First-principles data

HSE06 ΔSCF on r²SCAN geometries predicts that Bi on Ge's site next to In on Ge's site in diamond-cubic Ge (space group Fd-3m) (at the measured lattice, charge 0, atom: Ge with 3 Ge at 2.42 to 2.43 Å and 1 In at 2.53 Å, 2.5 Å from the defect) (remark: such values missed their lab check; one k-point can split like atoms by about 0.3 eV) has a core-level Ge 2p binding-energy shift (relative to the perfect crystal) of -0.38 eV.